DFT results

* the gas-phase reaction HfCp2Cl2 + HOSiH2OSiH2OH → Hf(OSiH2OSiH2OH)Cp2Cl + HCl, second reactant: a molecular model of a pair of neighbouring silanols; surface modeled: silica: ωB97X-D3(BJ) internuclear separation of the reacting Hf–Cl bond in the first reactant 2.41 Å, Mayer bond order of the reacting Hf-Cl bond in the first reactant 1.03, q(Hf) (Hirshfeld, reactant 1) 0.51 e, H–O interatomic distance for the bond undergoing reaction in the second reactant 0.97 Å, Mayer bond order of the second reactant's reacting hydrogen–oxygen bond 0.93